Calculated properties

VCo4Ga3 [I4/mmm, tetragonal] by r2SCAN meta-GGA (remark: without LO-TO splitting) => maximum zone-center phonon frequency (no LO-TO splitting) 293 cm^-1
Ta5Fe [P4/mmm] by SevenNet-l3i5 (machine-learned potential) (remark: without LO-TO splitting) => maximum zone-center phonon frequency (no LO-TO splitting) 175 cm^-1
ZnAl4As4Se [R3m, rhombohedral] by MACE-MPA-0+D3(BJ) (machine-learned potential) (remark: without LO-TO splitting) => maximum zone-center phonon frequency (no LO-TO splitting) 364 cm^-1
K3LaF6 [C2/m, monoclinic] by DFT (PBEsol) (remark: without LO-TO splitting) => maximum zone-center phonon frequency (no LO-TO splitting) 430 cm^-1
HfZr2N [Immm, orthorhombic] by DFT (PBEsol) (remark: without LO-TO splitting) => maximum zone-center phonon frequency (no LO-TO splitting) 569 cm^-1
BaAg2HfSe4 [I222] by PET-MAD-S 1.6 (machine-learned potential) (remark: without LO-TO splitting) => maximum zone-center phonon frequency (no LO-TO splitting) 230 cm^-1
SrCaZn2Si2 [P-3m1, trigonal] by PET-OMat-S (machine-learned potential) (remark: without LO-TO splitting) => maximum zone-center phonon frequency (no LO-TO splitting) 296 cm^-1
Ti4MnCo5 [P4/mmm, tetragonal] by r2SCAN meta-GGA (remark: without LO-TO splitting) => maximum zone-center phonon frequency (no LO-TO splitting) 339 cm^-1
CdHg4ZnS6 [Cm, monoclinic] by PET-OMat-S (machine-learned potential) (remark: without LO-TO splitting) => maximum zone-center phonon frequency (no LO-TO splitting) 281 cm^-1
Zr4C3P [R-3m, rhombohedral] by DFT (PBEsol) (remark: without LO-TO splitting) => maximum zone-center phonon frequency (no LO-TO splitting) 616 cm^-1
FeNi5 [P4/mmm, tetragonal] by EAM (force field) (remark: without LO-TO splitting) => maximum zone-center phonon frequency (no LO-TO splitting) 448 cm^-1
Ag2GeTe3 [Cmc2_1, orthorhombic] by PET-OMat-S (machine-learned potential) (remark: without LO-TO splitting) => maximum zone-center phonon frequency (no LO-TO splitting) 213 cm^-1
Sc2Se3 [R-3m, rhombohedral] by rVV10 (remark: without LO-TO splitting) => maximum zone-center phonon frequency (no LO-TO splitting) 280 cm^-1
SrSnS2F [P4/nmm, tetragonal] by PET-MAD-S 1.6 (machine-learned potential) (remark: without LO-TO splitting) => maximum zone-center phonon frequency (no LO-TO splitting) 394 cm^-1
SrMgPtGa2 [Imm2, orthorhombic] by MACE-MPA-0 (machine-learned potential) (remark: without LO-TO splitting) => maximum zone-center phonon frequency (no LO-TO splitting) 226 cm^-1
FeCoPd4 [P4/mmm] by EAM (force field) (remark: without LO-TO splitting) => maximum zone-center phonon frequency (no LO-TO splitting) 248 cm^-1